1. layer of adsorbed N(CH<sub>3</sub>)<sub>2</sub> on Si/Ti-terminated C54-phase TiSi<sub>2</sub>(131) (lattice parameters a < b < c), slab area 1.11 × 10⁻¹⁴ cm² per cell: r2SCAN+rVV10//rev-vdW-DF2 (remark: not checked against measurements; the surface itself rearranges; a forced packing, past saturation) mean formation energy per adsorbate (7.2 per nm², against CH4(g), NH3(g) and H2(g)) 2.41 eV
2. Cl adatom overlayer on Mo(321), slab area 1.11 × 10⁻¹⁴ cm² per cell: RPBE//rev-vdW-DF2 mean formation energy per adsorbate (0.9 per nm², against Cl2(g)) -2.98 eV, mean formation energy per adsorbate (3.6 per nm², against Cl2(g)) -2.84 eV, mean formation energy per adsorbate (5.4 per nm², against Cl2(g)) -2.65 eV, mean formation energy per adsorbate (7.2 per nm², against Cl2(g)) -2.51 eV, mean formation energy per adsorbate (9.0 per nm², against Cl2(g)) -2.28 eV, mean formation energy per adsorbate (10.8 per nm², against Cl2(g)) -2.10 eV
3. N-adatom-covered hexagonal MoSi<sub>2</sub>(10-11) (Si-terminated), slab area 1.07 × 10⁻¹⁴ cm² per cell: rev-vdW-DF2 (remark: not checked against measurements; the surface itself rearranges; a forced packing, past saturation) mean formation energy per adsorbate (15.0 per nm², against N2(g)) -0.68 eV